Simulation summary

Q: What does AM05 give for LaFe4Al8 [I4/mmm, #139] (under biaxial strain of -2.25% in the (001) plane)?
A: The total magnetic moment per atom is 0.4 Bohr magnetons per atom.